Simulation summary

crystal & symmetry & system & theory & remark & surface energy per unit area [J/m²] \\
\hline
orthorhombic TiNiAl$_2$ intermetallic & No. 63 & (001) face, 6.2 Å film & MEAM (force field) & - & 1.88 \\
orthorhombic ordered Mg$_{0.75}$Zn$_{0.25}$Ga & No. 71 & (100) face, 4.5 Å film & MACE-MPA-0 (machine-learned potential) & - & 0.59 \\
trigonal Ti$_6$NO & No. 163 & (10$\bar{1}$1) face, 8.0 Å film & BEEF-vdW & doubtful: it includes the strain energy of another functional's geometry & 2.25 \\
cubic La$_2$IrPd intermetallic & No. 225 & (110) face, 10.1 Å film & PBEsol & - & 0.81 \\
monoclinic ordered Rb$_{0.5}$K$_{0.5}$BiO$_2$ & No. 5 & (100) face, 6.5 Å film & r2SCAN & - & 0.44 \\
trigonal lanthanum silver antimonide LaAg$_3$Sb$_2$ & No. 164 & (10$\bar{1}$0) face, 16.0 Å film & PET-OMat-S (machine-learned potential) & - & 0.64 \\
Mg2Zn3S4Se & Cm & (010) surface, 5.9 Å film & PBEsol & - & 0.57 \\
trigonal cadmium mercury sulfide Cd$_2$HgS$_3$ & No. 156 & (11$\bar{2}$0) face, 4.1 Å film & PBEsol+D3(BJ) & - & 0.59 \\
orthorhombic CdTe (cadmium telluride) & No. 61 & (100) face, 7.8 Å film & PET-OMat-S+D3(BJ) (machine-learned potential) & - & 0.19 \\
tetragonal Rb$_2$ZrCl$_4$Br$_2$ & No. 87 & (101) face, 11.9 Å film & HSE12 & doubtful: it includes the strain energy of another functional's geometry & 0.06 \\
trigonal Ti$_3$Pd$_4$In$_2$ intermetallic & No. 164 & (0001) face, 8.5 Å film & r2SCAN & - & 1.86 \\
tetragonal LaAu$_2$Ag$_2$ intermetallic & No. 139 & (100) face, 8.0 Å film & r2SCAN & - & 1.08 \\
hexagonal ordered Nb$_2$CSi$_{0.5}$Ge$_{0.5}$ & No. 187 & (11$\bar{2}$0) face, 6.4 Å film & PET-OMAD-S (machine-learned potential) & - & 2.51 \\
Cu5Al2Si & I4/mmm & (100) surface, 5.6 Å film & r²SCAN+D4 & - & 1.62 \\
BaMgGe & P213 & (110) surface, 15.3 Å film & SevenNet-l3i5 (machine-learned potential) & - & 0.37 \\
HfPdGa2 & Pnma & (100) surface, 16.3 Å film & r²SCAN+SOC & doubtful: it includes the strain energy of another functional's geometry & 1.87 \\